Calculated properties

When BaMn2(P2O7)2 (space group P-1) (300 K) is calculated with r2SCAN+U, the κ_lat (a axis) is 3.5 W/(m K), the b-direction phonon thermal conductivity kph is 3.5 W/(m K) and the phonon thermal conductivity parallel to c is 2.1 W/(m K).
We ran r²SCAN on Zn2SnO4 (space group Cmmm) (at 300 K) and found that its κ_lat (a axis) is 12 W/(m K), its b-direction phonon thermal conductivity kph is 9.5 W/(m K) and its phonon thermal conductivity parallel to c is 18 W/(m K).